Calculated properties

Calculations on amorphous Ge48Se5S47 with r²SCAN+rVV10 (remark: a learned potential made the glass) yield a mean Born charge (Ge) of 2.20 e, a mean Born charge (S) of -2.09 e and a mean Born charge (Se) of -1.79 e.